Simulation summary

Calculations on the O vacancy in monoclinic Ga₂O₃ (3-fold O site (bonded to 2 tetrahedral Ga), q = +2, without phonon–carrier scattering, defect density 1e20 cm⁻³) with r²SCAN + T-matrix and Boltzmann transport (remark: this method missed its lab check on dopants that give free carriers; the defect's scattering is probably a little low; the longest shear waves are probably too slow; a lower structure may have been missed; this charge state may not be the stable one) yield a mean phonon-defect scattering rate (1 THz) of 0.64 ns⁻¹. With r²SCAN + T-matrix and Boltzmann transport, we obtain for a La_C center in 4H-SiC in P6₃mc, No. 186 (4H polytype, hexagonal C site, charge state -1, La relaxed off-center, free-carrier scattering neglected, defect concentration 1×10²⁰ cm⁻³) (remark: this method missed its lab check on dopants that give free carriers; the defect's scattering is probably a little low) a mean phonon-defect scattering rate (2 THz) of 3.6 ns⁻¹, a mean phonon-defect scattering rate (3 THz) of 120 ns⁻¹, a mean phonon-defect scattering rate (4 THz) of 510 ns⁻¹, a mean phonon-defect scattering rate (6 THz) of 88 ns⁻¹, a mean phonon-defect scattering rate (8 THz) of 190 ns⁻¹ and a mean phonon-defect scattering rate (12 THz) of 200 ns⁻¹.